[rev-vdW-DF2] Ru–F bond scission in RuF* to give Ru* and F* on I-modified Ru(0001) (5.9 I adatoms per nm²), periodic surface cell of 1.02 square nanometres (remark: the barrier may be too high, as the path starts above the reactants' lowest state): Ru-F distance in the transition state (breaking bond) = 2.67 Å, magnitude of the transition state's imaginary frequency (rigid slab) = 97 cm-1, net Bader charge on the adsorbate in the transition state = -0.48 e, zero-point correction to the forward barrier = -0.02 eV